Calculated properties

## 3R delafossite YCuO2
the RPA on formation and cohesion (on r2SCAN's orbitals) results
energy of formation from the elements within the RPA: -2.65 eV per atom
RPA cohesive energy: 5.76 eV per atom

## La5Rh3Se2 (P-3m1, trigonal)
the RPA on formation and cohesion (on r2SCAN's orbitals) results
energy of formation from the elements within the RPA: -1.19 eV per atom

## Pd2SnS12 (P-1, triclinic)
the RPA on formation and cohesion (on r2SCAN's orbitals) results
remark: from white Sn
energy of formation from the elements within the RPA: -0.16 eV per atom

## LiPN2 (I-42d, tetragonal)
the RPA on formation and cohesion (on r2SCAN's orbitals) results
energy of formation from the elements within the RPA: -0.85 eV per atom
RPA cohesive energy: 4.43 eV per atom